First-principles data

monoclinic Ga2O3, O_i, charge -1, spin 1/2, about Ci symmetry, nucleus: Ga with 4 O at 1.83 to 1.91 Å, 4.58 Å from the atom with the most spin, mean of 2 alike
functional: PBEsol on HSE06 geometries
remark: this charge is never the stable one; the isotropic part lacks core polarization
⁶⁹Ga isotropic hyperfine coupling: -4.58 MHz
b(⁶⁹Ga) (axial hf term, A∥ = a + 2b): 0.61 MHz